First-principles data

Ni<sub>3</sub>CoFe<sub>8</sub>Mn<sub>4</sub> (space group I4mm) by PBEsol => net spin moment 1.9 μB per atom
GaInNAs (space group R3m), N<sub>i</sub><sup>×</sup> center, biaxial ε<sub>∥</sub> = -1%, (0001) plane in the ordered lattice's basis, cell size 28 atoms, μ<sub>i</sub> at pure-element values by PBEsol (remark: doubtful: it includes the strain energy of another functional's geometry) => formation energy E<sub>f</sub> 1.9 eV